InAl2As3 [P3m1], +2.4% uniaxial strain along [0001] | DFT-r2SCAN | elastic strain energy 5.395 meV atom⁻¹ | uniaxial stress (tension positive) 2.923 GPa
Hg2SSe [P-4m2], +1% biaxial strain in the (001) plane | DFT-PBEsol (remark: doubtful: it includes the strain energy of another functional's geometry) | elastic strain energy 3.509 meV atom⁻¹
Au3AgIn [P3m1], -1% biaxial strain in the (0001) plane | PET-OMat-S (machine-learned potential) | elastic strain energy 1.411 meV atom⁻¹ | mean in-plane stress σ∥ (positive = tensile) -1.048 GPa
La2Ti2O7 pyrochlore, +2% biaxial strain in the (110) plane | PET-MAD-S 1.6+D3(BJ) (machine-learned potential) | elastic strain energy 10.64 meV atom⁻¹ | mean in-plane stress σ∥ (positive = tensile) 6.389 GPa
K2NiF4-type Ba2SnO4, -3.6% biaxial strain in the (001) plane | DFT-PBE | elastic strain energy 27.91 meV atom⁻¹ | mean in-plane stress σ∥ (positive = tensile) -7.772 GPa
Ga6AlAs6Sb [Cm], +0.8% biaxial strain in the (001) plane | PET-OMat-S (machine-learned potential) | elastic strain energy 1.132 meV atom⁻¹ | mean in-plane stress σ∥ (positive = tensile) 0.890 GPa
BaSrTi2O6 [P4mm], +1.5% biaxial strain in the (001) plane | DFT-PBEsol | elastic strain energy 5.276 meV atom⁻¹ | mean in-plane stress σ∥ (positive = tensile) 4.765 GPa
M'-YTaO4 [P2/c], +1.6% uniaxial strain along [100], other dimensions held | MACE-MPA-0+D3(BJ) (machine-learned potential) | elastic strain energy 2.955 meV atom⁻¹ | uniaxial stress (tension positive) 4.683 GPa
high quartz (SiO2), +1.2% biaxial strain in the (0001) plane | non-SCC DFTB (tight binding) | elastic strain energy 1.610 meV atom⁻¹ | mean in-plane stress σ∥ (positive = tensile) 1.655 GPa
InAlO3 [R32], -3.6% biaxial strain in the (10-10) plane, other dimensions held | MACE-MPA-0+D3(BJ) (machine-learned potential) | elastic strain energy 40.89 meV atom⁻¹ | mean in-plane stress σ∥ (positive = tensile) -18.62 GPa
alpha-MgCl2 [R-3m], +1.2% biaxial strain in the (0001) plane | MACE-MPA-0+D3(BJ) (machine-learned potential) | elastic strain energy 1.849 meV atom⁻¹ | mean in-plane stress σ∥ (positive = tensile) 1.099 GPa
AgCuCl2 [P3m1], +2.4% biaxial strain in the (0001) plane | GFN1-xTB (tight binding) | elastic strain energy 4.203 meV atom⁻¹ | mean in-plane stress σ∥ (positive = tensile) 1.220 GPa
In2GeSiO7 [Cm], +3% biaxial strain in the (001) plane | MACE-MPA-0 (machine-learned potential) | elastic strain energy 11.69 meV atom⁻¹ | mean in-plane stress σ∥ (positive = tensile) 4.787 GPa
MoSeTe, freestanding sheet, +1.5% biaxial strain in its plane | DFT (LDA) | elastic strain energy 5.703 meV atom⁻¹ | average in-plane stress σ2D (+ tensile, − compressive) 1.863 N/m
alpha-PbO2-type SnO2 [Pbcn], -0.75% uniaxial strain along [100] | rigid-ion Morse (force field) | elastic strain energy 0.380 meV atom⁻¹ | uniaxial stress (tension positive) -1.365 GPa
Nb2AsP [Cc], +1.6% biaxial strain in the (001) plane, other dimensions held | MACE-MPA-0 (machine-learned potential) | elastic strain energy 11.72 meV atom⁻¹ | mean in-plane stress σ∥ (positive = tensile) 6.667 GPa
antiperovskite Sr3SnO, -2% uniaxial strain along [110] | PET-MAD-S 1.6 (machine-learned potential) | elastic strain energy 3.162 meV atom⁻¹ | uniaxial stress (tension positive) -1.879 GPa
Li2TaNbO6 [R3], +1% biaxial strain in the (0001) plane | CHGNet 0.3.0 (machine-learned potential) | elastic strain energy 1.170 meV atom⁻¹ | mean in-plane stress σ∥ (positive = tensile) 1.637 GPa
Ni4SiGe3 [Pm], -2% uniaxial strain along [010] | PET-OMAD-S (machine-learned potential) | elastic strain energy 0.829 meV atom⁻¹ | uniaxial stress (tension positive) -1.019 GPa
CuCo4AlSe8 [F-43m], -1% uniaxial strain along [111] | DFT-PBE | elastic strain energy 0.720 meV atom⁻¹ | uniaxial stress (tension positive) -1.221 GPa
hexagonal BaTiO3 [P63/mmc], +1% uniaxial strain along [1-100] | PET-MAD-S 1.6 (machine-learned potential) | elastic strain energy 0.934 meV atom⁻¹ | uniaxial stress (tension positive) 2.244 GPa
Ga4Se3S [R3m], +1.6% biaxial strain in the (0001) plane | PET-OMat-S+D3(BJ) (machine-learned potential) | elastic strain energy 4.306 meV atom⁻¹ | mean in-plane stress σ∥ (positive = tensile) 1.759 GPa
Sn2Si3C5 [Cm], +1.2% uniaxial strain along [010] | MACE-MPA-0 (machine-learned potential) | elastic strain energy 1.516 meV atom⁻¹ | uniaxial stress (tension positive) 3.197 GPa
SnPb2SiGe4 [Amm2], +1.5% biaxial strain in the (010) plane | DFT-PBE | elastic strain energy 3.676 meV atom⁻¹ | mean in-plane stress σ∥ (positive = tensile) 1.300 GPa
HfZr2GeO8 [I-4], +1% biaxial strain in the (001) plane, other dimensions held | MACE-MPA-0 (machine-learned potential) | elastic strain energy 3.729 meV atom⁻¹ | mean in-plane stress σ∥ (positive = tensile) 5.209 GPa
Ga4P3Sb [Amm2], +1.5% uniaxial strain along [100], other dimensions held | DFT-PBEsol | elastic strain energy 2.065 meV atom⁻¹ | uniaxial stress (tension positive) 2.009 GPa
TiGeSi2N4O2 [P1], -1.2% uniaxial strain along [010] | MACE-MPA-0 (machine-learned potential) | elastic strain energy 0.901 meV atom⁻¹ | uniaxial stress (tension positive) -1.762 GPa
GaAl2AsSb2 [P3m1], -2.25% biaxial strain in the (0001) plane | DFT (LDA) | elastic strain energy 11.70 meV atom⁻¹ | mean in-plane stress σ∥ (positive = tensile) -3.311 GPa
W4GeSi7 [Pm], +1.8% shear strain between [100] and [010] | PET-OMat-S (machine-learned potential) | elastic strain energy 2.051 meV atom⁻¹ | shear stress τ 2.645 GPa
Ba2TiSnO6 [P4/mmm], -1% biaxial strain in the (110) plane | rigid-ion Morse (force field) | elastic strain energy 2.152 meV atom⁻¹ | mean in-plane stress σ∥ (positive = tensile) -2.609 GPa
FeCrO4, freestanding sheet, -3% uniaxial strain in its plane, at right angles to a shortest lattice vector | PET-OMat-S (machine-learned potential) | elastic strain energy 6.001 meV atom⁻¹ | uniaxial stress (tension positive) -2.665 N/m
SrCaHf2O6 [I-42m], -1.2% biaxial strain in the (001) plane | DFT (LDA) | elastic strain energy 3.871 meV atom⁻¹ | mean in-plane stress σ∥ (positive = tensile) -4.188 GPa